DFT results

Formula, Space group, Case, Theory, Remark, Result
3C-silicon carbide, -, substitutional Pd impurity at the C site, DD-RSH-CAM, less sure for a partly filled d or f shell, (2+/+) double donor level above the valence band 1.83 eV; (2+/+) double donor level below the conduction band 0.61 eV; (+/0) donor level above the valence band 2.14 eV; (+/0) donor level below the conduction band 0.31 eV
wurtzite gallium nitride, #186, interstitial O, r2SCAN with HSE06 band edges, a lower state may be missing; the host's gap may be too narrow, (+/0) donor level above the valence band 1.17 eV; (+/0) donor level below the conduction band 2.04 eV; (0/2-) transition level above the valence band 2.68 eV; (0/2-) transition level below the conduction band 0.53 eV
ordered Ga0.125Al0.875N, #8, "substitutional Mo impurity at the Ga site, atomically ordered alloy", G0W0@r2SCAN + r2SCAN relaxation energies, less sure for a partly filled d or f shell; an unsure finite-size correction; the host's gap may be too narrow; not converged with the cell's size; not checked against measurements, (3+/2+) triple donor level above the valence band 1.27 eV
monoclinic zirconia, #14, "oxygen–zirconium divacancy, most stable configuration of each charge state", DD-r2SCAN, its two charges lie on unlike sites or axes; not checked against measurements, (2-/3-) triple acceptor level above the valence band 5.32 eV; linear pressure coefficient of ε(-2/-3) − E_VBM 27 meV/GPa; pressure derivative of the (-2/-3) level depth below the conduction-band minimum -26 meV/GPa